When an O atom (bonded to 2 In and 1 Ga; to 2 In and 2 Ga without the defect; 3.96 Å from the defect) at an O vacancy holding two H (charge +2; as one H on metal and a hydroxyl; the missing O was bonded to 1 In, 1 Ga and 1 Zn; nearest metals Ga at 1.6 Å, Zn at 2.0 Å, Zn at 3.0 Å, In at 3.0 Å and In at 3.6 Å) in amorphous InGaZnO4 of low density (5.24 g/cm³) is calculated with r2SCAN meta-GGA (remark: such values missed their lab check; a learned potential made the glass), the quadrupole coupling C_Q of ¹⁷O is -2.58 MHz and the field-gradient asymmetry η is 0.58. When an O atom (bonded to 2 In and 2 Zn at 1.93 to 2.25 Å) in amorphous In-Ga-Zn-O (In:Ga:Zn = 5:1:6) (quenched structure 1, no defects) is calculated with r2SCAN meta-GGA (remark: such values missed their lab check; a learned potential made the glass), the quadrupole coupling C_Q of ¹⁷O is 2.18 MHz and the field-gradient asymmetry η is 0.36. We ran r2SCAN meta-GGA on an O atom (of a hydroxyl; neighbours Ga at 1.86 Å (which has 4 O), Ga at 1.96 Å (5 O); H at 0.989 Å; 0.99 Å from the defect) at interstitial H (charge -1; as a hydroxyl; nearest metals Ga at 2.4 Å, Ga at 2.4 Å, Ga at 2.4 Å, Ga at 2.5 Å and Ga at 2.8 Å) in amorphous In-Ga-Zn-O (In:Ga:Zn = 1:4:1) (remark: such values missed their lab check; a learned potential made the glass; it may ionize in a larger cell; metals trap two of the electrons, and in HSE06 such forms are almost never as stable as charge +1) and found that its quadrupole coupling C_Q of ¹⁷O is 5.34 MHz and its field-gradient asymmetry η is 0.78. When an O atom (bonded to 2 Ga; to 3 Ga without the defect; 3.54 Å from the defect) at interstitial H (charge +1; as a hydroxyl; nearest metals Ga at 2.3 Å, Ga at 2.4 Å, Ga at 2.5 Å, In at 3.1 Å and In at 3.2 Å) in amorphous In-Ga oxide (In:Ga = 1:5) is calculated with HSE06 on r²SCAN geometries (remark: such values missed their lab check; a learned potential made the glass), the quadrupole coupling C_Q of ¹⁷O is -5.33 MHz. We ran LAK on r²SCAN geometries on an O atom (bonded to 2 In, 1 Ga and 1 Zn; 2.74 Å from the defect) at an O vacancy (charge 0; the missing O was bonded to 1 In and 2 Ga; nearest metals Ga at 1.6 Å, In at 1.7 Å, Ga at 2.4 Å, Zn at 2.6 Å and In at 3.4 Å) in amorphous In-Ga-Zn oxide (In:Ga:Zn = 3:1:1) (remark: such values missed their lab check; a learned potential made the glass) and found that its quadrupole coupling C_Q of ¹⁷O is -1.89 MHz. When an O atom (bonded to 4 In at 2.12 to 2.30 Å) in amorphous In-Ga-Zn-O (In:Ga:Zn = 4:1:1) (quenched structure 1, no defects) is calculated with LAK on r²SCAN geometries (remark: such values missed their lab check; a learned potential made the glass), the quadrupole coupling C_Q of ¹⁷O is 1.34 MHz. When an O atom (bonded to 1 Ga and 3 Zn; 3.18 Å from the defect) at interstitial H (charge -1; as a hydroxyl; nearest metals Ga at 2.3 Å, Zn at 2.4 Å, Ga at 2.7 Å, Ga at 2.8 Å and Zn at 2.9 Å) in amorphous Ga-Zn oxide (Ga:Zn = 1:2) is calculated with r2SCAN meta-GGA (remark: such values missed their lab check; a learned potential made the glass; metals trap two of the electrons, and in HSE06 such forms are almost never as stable as charge +1; the sign means little, as η is near 1), the quadrupole coupling C_Q of ¹⁷O is 2.94 MHz and the field-gradient asymmetry η is 0.92. We ran LAK on r²SCAN geometries on an O atom (bonded to 1 In and 2 Zn; 1.71 Å from the defect) at interstitial H (charge -1; as a hydroxyl; nearest metals In at 2.6 Å, Zn at 2.7 Å, In at 2.7 Å, In at 2.7 Å and Zn at 2.8 Å) in amorphous In-Zn oxide (In:Zn = 2:1) (remark: such values missed their lab check; a learned potential made the glass; it may ionize in a larger cell; metals trap two of the electrons, and in HSE06 such forms are almost never as stable as charge +1) and found that its quadrupole coupling C_Q of ¹⁷O is 3.45 MHz. We ran HSE06 on r²SCAN geometries on an O atom (bonded to 4 In; 3.32 Å from the defect) at interstitial H (charge +1; as a hydroxyl; nearest metals In at 2.5 Å, In at 2.6 Å, In at 2.8 Å, In at 2.9 Å and In at 2.9 Å) in amorphous In-Ga-Zn-O (In:Ga:Zn = 10:1:1) (remark: such values missed their lab check; a learned potential made the glass; the structure isn't a minimum in HSE06; includes a lasting rearrangement of the glass) and found that its quadrupole coupling C_Q of ¹⁷O is -2.93 MHz. We ran LAK on r²SCAN geometries on an O atom (bonded to 3 In and 1 Ga at 1.87 to 2.21 Å) in amorphous In-Ga oxide (In:Ga = 3:1) (defect-free, quenched sample 4) (remark: such values missed their lab check; a learned potential made the glass; the sign means little, as η is near 1) and found that its quadrupole coupling C_Q of ¹⁷O is -2.58 MHz. We ran LAK on r²SCAN geometries on an O atom (bonded to 2 In and 2 Zn; to 2 In and 1 Zn without the defect; 3.46 Å from the defect) at an O vacancy holding one H (charge -1; as H on metal; the missing O was bonded to 1 In, 1 Ga and 2 Zn; nearest metals Zn at 1.6 Å, In at 1.6 Å, Zn at 2.1 Å, Zn at 2.4 Å and Ga at 2.9 Å) in amorphous In-Ga-Zn oxide (In:Ga:Zn = 1:1:4) (remark: such values missed their lab check; a learned potential made the glass; it may ionize in a larger cell; metals trap two of the electrons, and in HSE06 such forms are almost never as stable as charge +1; the sign means little, as η is near 1) and found that its quadrupole coupling C_Q of ¹⁷O is 1.34 MHz. We ran LAK on r²SCAN geometries on an O atom (bonded to 2 In and 2 Zn; 3.18 Å from the defect) at an O vacancy (charge 0; the missing O was bonded to 1 In, 1 Ga and 2 Zn; nearest metals Ga at 1.7 Å, Zn at 1.9 Å, Zn at 2.0 Å, In at 2.9 Å and Ga at 3.2 Å) in amorphous In-Ga-Zn-O (In:Ga:Zn = 4:2:3) (remark: such values missed their lab check; a learned potential made the glass) and found that its quadrupole coupling C_Q of ¹⁷O is 2.39 MHz. When an O atom (bonded to 3 Ga at 1.86 to 1.90 Å) in am-Ga₂O₃ (quenched structure 4, no defects) is calculated with r2SCAN meta-GGA (remark: such values missed their lab check; a learned potential made the glass), the quadrupole coupling C_Q of ¹⁷O is 6.10 MHz and the field-gradient asymmetry η is 0.34. When an O atom (bonded to 2 In and 2 Ga; 3.43 Å from the defect) at an O vacancy holding one H (charge -1; as H on metal; the missing O was bonded to 3 In and 1 Ga; nearest metals In at 2.0 Å, Ga at 2.1 Å, In at 2.2 Å, In at 2.4 Å and Ga at 3.2 Å) in amorphous In-Ga mixed oxide with a molar In-to-Ga ratio of 1:1 is calculated with HSE06 on r²SCAN geometries (remark: such values missed their lab check; a learned potential made the glass; it may ionize in a larger cell; metals trap two of the electrons, and in HSE06 such forms are almost never as stable as charge +1), the quadrupole coupling C_Q of ¹⁷O is 3.04 MHz. When an O atom (bonded to 1 In, 1 Ga and 1 Zn; 3.79 Å from the defect) at interstitial H (charge -1; as H on metal; nearest metals Ga at 1.7 Å, Zn at 2.0 Å, Zn at 2.4 Å, Zn at 2.8 Å and Zn at 3.2 Å) in amorphous In-Ga-Zn oxide (In:Ga:Zn = 2:1:3) is calculated with LAK on r²SCAN geometries (remark: such values missed their lab check; a learned potential made the glass; usually not the lowest form at this charge; the sign means little, as η is near 1), the quadrupole coupling C_Q of ¹⁷O is -3.42 MHz. We ran HSE06 on r²SCAN geometries on an O atom (bonded to 1 In, 2 Ga and 1 Zn at 1.87 to 2.28 Å) in amorphous In-Ga-Zn-O (In:Ga:Zn = 1:1:2) (quenched structure 5, no defects) (remark: such values missed their lab check; a learned potential made the glass) and found that its quadrupole coupling C_Q of ¹⁷O is 1.75 MHz.